Crystal  Space group  Case  Functional  Remark  Surface energy γ [J m⁻²]
Ba3Sb2O6(001) surface  #2  -  r2SCAN  -  0.15
ordered RhIn0.2Ga0.8(110) surface  #123  -  r2SCAN  -  1.48
magnesium mercury zinc telluride Mg3HgZn12Te16  #119  (100)-oriented surface  r2SCAN  -  0.31
ordered Mg0.5Cd0.5Po(01-15) surface  #160  -  r2SCAN  may be polar  0.35
ZnInGeAs3(112) surface  #122  -  r2SCAN  may be polar  0.75
nickel platinum silicide Ni2PtSi4  #166  (10-14)-oriented surface, spin-unpolarized  r2SCAN  -  1.58
rhenium nitride Re2N  #194  (0001)-oriented surface  r2SCAN  -  1.18
intermetallic TiTaMo(310) surface  #12  -  r2SCAN  -  2.55
intermetallic BaAg2Sn2(101) surface  #139  -  r2SCAN  -  0.70
calcium magnesium hydride Ca4Mg3H14  #189  (10-10)-oriented surface  r2SCAN  -  0.66
HgGa4As4Se(11-20) surface  #160  -  r2SCAN  -  0.55
intermetallic Sc2RhIn(001) surface  #123  -  r2SCAN  -  1.36
strontium nickel germanide SrNi2Ge  #194  (10-13)-oriented surface, spin-unpolarized  r2SCAN  -  1.19
Ba2GeSe4(011) surface  #11  -  r2SCAN+rVV10  -  0.39
Sb4SiSe7(10-13) surface  #164  -  r2SCAN+rVV10  -  0.33
InGa2AlO6  C2/c  (100) surface  r2SCAN  -  1.24
strontium gallium oxide Sr6Ga7O16  #220  (110)-oriented surface  r2SCAN  -  0.89
intermetallic Nb2Mn3Co(10-10) surface  #194  -  r2SCAN  -  2.31
intermetallic Ta3MnPt12(111) surface  #229  -  r2SCAN  -  1.72
AgHg2BS4  I-4  (102) surface  r2SCAN+rVV10  perhaps lowered by a distortion  0.43
K3Bi2I6Br3(310) surface  #14  -  r2SCAN+rVV10  -  0.21
intermetallic SmTiCo11(031) surface  #44  -  r2SCAN  -  2.28
intermetallic Mn3Co4Al(310) surface  #229  -  r2SCAN  -  2.35
intermetallic Zr2TcAl(102) surface  #123  -  r2SCAN  -  2.01
La3MgN  Pm-3m  (100) surface  r2SCAN  -  0.74
rock-salt CrN(210) surface  -  -  r2SCAN+U  -  2.67
CuSi2P3  Cc  (13-3) surface  r2SCAN+rVV10  -  1.13
PtZnSb  F-43m  (331) surface  r2SCAN  -  0.84
calcium palladium nitride Ca3PdN  #221  (110)-oriented surface  r2SCAN+rVV10  -  0.90
cobalt silver nitride Co3AgN  #221  (211)-oriented surface  r2SCAN  -  1.89
Zn5TeSe4  I-4  (130) surface  r2SCAN+rVV10  -  0.67
mercury bismuth phosphide HgBiP  #156  (01-12)-oriented surface  r2SCAN+rVV10  perhaps lowered by a distortion  0.48